First-principles data

rhombohedral PtNi<sub>2</sub>Cu<sub>3</sub> (space group #166), (0001) slab, 12.5 Å thick film by MACE-MPA-0 (machine-learned potential) → γ<sub>surf</sub> 1.19 J/m2
rhombohedral BaNiGe<sub>2</sub> (space group #166), (11-20) slab, 4.1 Å thick film by HSEsol+SOC (remark: doubtful: it includes the strain energy of another functional's geometry) → γ<sub>surf</sub> 0.87 J/m2
hexagonal Ti<sub>3</sub>Co<sub>2</sub>Au<sub>3</sub> (space group #189), (10-10) slab, 5.9 Å thick film by LDA (remark: doubtful: it includes the strain energy of another functional's geometry) → γ<sub>surf</sub> 2.67 J/m2
tetragonal Zr<sub>4</sub>TaC<sub>4</sub> (space group #87), (100) slab, 3.6 Å thick film by PBEsol → γ<sub>surf</sub> 2.70 J/m2